YAu6Zn6 (Immm, No. 71)
functional: r²SCAN
ε″ (interband, 3 eV): 7.9
ε″ (interband, 5 eV): 5.4

Ni3(O2)4 (R-3, No. 148)
functional: r2SCAN+U
N_3d(E_F) of Ni in states/(eV·Ni atom): 0.19
N_2p(E_F) of O in states/(eV·O atom): 0.36

CuPd2O4 (Fd-3m, No. 227)
functional: r2SCAN+U
average volume per atom: 12 Å3/atom

C28H28CuN2O8 (P-1, No. 2)
functional: r2SCAN+rVV10
n-type DOS effective mass: 12 m_e
conduction-band effective DOS at 300 K: 1e+21 per cm³
energy separation to the next conduction band of the same spin: 1.13 eV
energy of the opposite-spin conduction band minimum above the CBM: 1.11 eV
effective mass (holes): 4.0 m_e
density of states effective mass of holes: 5.9 m_e

ScZrPtGa (Amm2, No. 38)
functional: r²SCAN
(ρλ)_max (worst transport axis): 25.9 ×10⁻¹⁶ Ω m²

LaAgZn2 (Pnma, No. 62)
functional: r²SCAN
N_5d(E_F) of La in states/(eV·La atom): 1.48
N_4f(E_F) of La in states/(eV·La atom): 0.13
N_4d(E_F) of Ag in states/(eV·Ag atom): 0.054
N_3d(E_F) of Zn in states/(eV·Zn atom): 0.011

Rb3BAs2 (C2/c, No. 15)
functional: r2SCAN+rVV10
CBM effective mass: 0.53 m_e

La3Zn4Sn4 (C2/m, No. 12)
functional: r²SCAN
average volume per atom: 25 Å3/atom

KSbClF3 (Pbca)
functional: r²SCAN
3p orbital population per Cl atom (occupied states): 5.6
Cl 3p-band center vs. VBM (occupied states): -0.93 eV
2p orbital population per F atom (occupied states): 5.6
F 2p-band center vs. VBM (occupied states): -3.58 eV

AgHgBr4 (C2/m)
functional: HSE06
calculated minimum direct energy gap: 0.59 eV

MgPdZn2 (Pmmn, No. 59)
functional: r²SCAN
L* value: 84
a* coordinate in CIELAB color space: 8
CIELAB yellow-blue coordinate b*: 12
CIE 1976 a,b chroma: 14

BaMgPdGa2 (Imm2, No. 44)
functional: r²SCAN
unscreened intraband plasma energy: 4.13 eV
lowest bare plasma energy over all polarisations: 3.79 eV
lowest plasmon energy: 11.12 eV
plasmonic FOM (−Re ε/Im ε) at 633 nm: 0.21
total solar absorptance of an opaque surface: 38 %
visible light transmission (VLT) through a 10 nm film: 26 %